DFT results

compound  space group  system  method  result
Co<sub>3</sub>PdNi  Cmcm  -  PBEsol+DMFT  largest screened d-shell local moment in the paramagnetic phase 1.124 μ_B; max. instantaneous d moment 1.713 μ_B; mass enhancement factor 2.447
Mo3VS4Te4  Imm2  -  PBEsol+DMFT  largest screened d-shell local moment in the paramagnetic phase 0.397 μ_B; max. instantaneous d moment 1.890 μ_B
VSiSb  P4/nmm  substitutional molybdenum impurity at the vanadium site, sublattice concentration 1/8  PBEsol+DMFT  largest screened d-shell local moment in the paramagnetic phase 0.118 μ_B; max. instantaneous d moment 1.835 μ_B
Fe<sub>3</sub>Pt<sub>2</sub>Ni<sub>5</sub>  P4/mmm  substitutional cobalt impurity at the nickel site (site 2 of 3), 20% Co doping  PBEsol+DMFT  largest screened d-shell local moment in the paramagnetic phase 2.400 μ_B; max. instantaneous d moment 2.692 μ_B